Calculated properties

Calculations on the band of the O-H stretch of weakly hydrogen-bonded OH bonded to Si (the 3rd highest in wavenumber of 3 such; one mode per cell) at the reacting site after the step Hf-O-H* + HfCl4 → Hf-O-HfCl3* + HCl (earlier: HfCl4 binds at O-H and loses Cl as HCl, then H2O replaces the grafted group's Cl with OH, releasing HCl (three times)) on α-cristobalite SiO2(101) with 4.9 single silanols per nm² (1.6 nm² cell) with rev-vdW-DF2 (remark: the product may have lower forms) yield an average length of the stretching bonds of 0.982 Å.

With rev-vdW-DF2, we obtain for the band of the Si-H stretch of SiH bonded to three Si (one mode per cell) at the reacting site before the step Br* + H* → HBr(g) (at the two atoms of one dimer (Si-Br and Si-H)) on (2×1)-reconstructed Si(001) with all other surface sites left bare (lateral cell size 2.4 nm²) an average length of the stretching bonds of 1.502 Å.

Calculations on the band of the symmetric N-C stretch of CH3 bonded to N (one mode per cell) at the reacting site after the step SiMe3(NMe2) → SiMe3* + NMe2* on bare Au(111) (1.2 nm² cell) with PBEsol (remark: the real surface's full reconstruction is left out; the product may have lower forms) yield an average length of the stretching bonds of 1.455 Å.

Calculations on the band of the O-H stretch of hydrogen-bonded OH bonded to two Al (the lower in wavenumber of 2 such; 3 modes per cell) at the reacting site before the step O-SiMe3* + ZnEt2 → O-ZnEt* + SiMe3Et (earlier: SiMe3(NMe2) binds at O-H and loses NMe2 as HNMe2) on hydroxylated α-Al$_2$O$_3$(0001) with a bridging OH density of 15.3 nm⁻² (lateral cell size 1.4 nm²) with PBEsol yield an average length of the stretching bonds of 0.988 Å.

Calculations on the band of the Ga-O stretch of O bonded to Ga and Si (one mode per cell) at the reacting site after the step O-SiH2(NEt2)* + H2O → O-SiH2(OH)* + HNEt2 (earlier: SiH2(NEt2)2 binds at O-H and loses NEt2 as HNEt2) on amorphous InGaZnO4 with 6.9 OH per nm² (1.2 nm² cell) with rev-vdW-DF2 (remark: one small patch, and a learned potential made the glass; the product may have lower forms) yield an average length of the stretching bonds of 1.809 Å.

Calculations on the band of the antisymmetric C-H stretch of CH3 bonded to N (the highest in wavenumber of 3 such; one mode per cell) at the reacting site after the step Hf(NMe2)4 → Hf(NMe2)3* + NMe2* on bare (111)-oriented Ir (lateral cell size 1.0 nm²) with r2SCAN+rVV10 (remark: the product may have lower forms) yield an average length of the stretching bonds of 1.089 Å and a longitudinal Cartesian force constant between the bonded atoms of 30.4 eV/Å².

With rev-vdW-DF2, we obtain for the band of the O-H stretch of hydrogen-bonded OH bonded to two Hf (the lower in wavenumber of 2 such; one mode per cell) at the reacting site after the step O-H* + O-HfCl3* → (O)2HfCl2* + HCl (earlier: HfCl4 binds at O-H and loses Cl as HCl; one surface proton had also moved) on hydroxylated monoclinic HfO2(001), with 7.6 bridging OH per nm² (1.1 nm² cell) (remark: the product may have lower forms) an average length of the stretching bonds of 1.015 Å.

Calculations on the band of the antisymmetric C-H stretch of CH3 bonded to N (the higher in wavenumber of 2 such; one mode per cell) at the reacting site after the step SiMe3(NMe2) → SiMe3* + NMe2* on Ru(0001), with a quarter layer of O in hcp hollows (2×2) (1.0 nm² cell) with PBEsol (remark: the product may have lower forms) yield an average length of the stretching bonds of 1.104 Å.

With r2SCAN+rVV10, we obtain for the band of the Si-H stretch of SiH bonded to three Mo (one mode per cell) at the reacting site before the step SiH3* → SiH2* + H* (earlier: SiH4 dissociates at its bond to H) on bare (110)-oriented Mo (lateral cell size 1.1 nm²) an average length of the stretching bonds of 1.484 Å and a longitudinal Cartesian force constant between the bonded atoms of 16.8 eV/Å².

With r2SCAN+rVV10, we obtain for the band of the antisymmetric Si-C stretch of CH3 bonded to Si (mixed with the rock of CH3 bonded to Si; 2 modes per cell) at the reacting site after the step N-H* + SiMe3Cl → N-SiMe3* + HCl on β-Si$_3$N$_4$(0001) surface terminated with 6.0 NH$_2$ and 6.0 NH per nm² (lateral cell size 1.5 nm²) (remark: the product may have lower forms) an average length of the stretching bonds of 1.873 Å and a longitudinal Cartesian force constant between the bonded atoms of 14.4 eV/Å².